DFT results

A (0 0 1)-oriented surface of orthorhombic PbHfS3 in Pnma, orthorhombic was studied in r2SCAN, where its E_vac − E_VBM equals 5.86 eV.
Within r2SCAN, Bi2MgO6 in P-31m is found to have a mean atomic volume of 12.9 Å3/atom.
A (10-18)-oriented surface of hexagonal Sc5ZrN4 in P63/mmc, hexagonal was studied in r²SCAN+rVV10, where its workfunction equals 3.47 eV.
A neutral O monovacancy in monoclinic InTaO4 was studied in r²SCANh, where its net moment change per monovacancy (ΔM_vac) equals 0.00 μ_B.
Within r²SCAN+rVV10, triclinic ScSiTeSe2 in P-1, triclinic is found to have a theoretical density of 4.47 g/cm^3, an E_compound − E_competing phases of 24 meV atom⁻¹ and a crystal binding energy relative to isolated atoms of 4.46 eV per atom.
A (0 0 1)-oriented surface of orthorhombic Ag2ScAlHf2Se8 in P2221, orthorhombic was studied in r2SCAN, where its E_surf equals 0.40 J/m².
Within r²SCAN+rVV10, the (101) surface of AlSbO4 in P21212 is found to have an E_surf of 1.78 J/m².
Within r²SCAN+rVV10, a (11-20)-oriented surface of hexagonal Sc3Nb2Bi3 in P63/mcm, hexagonal is found to have a workfunction of 3.42 eV.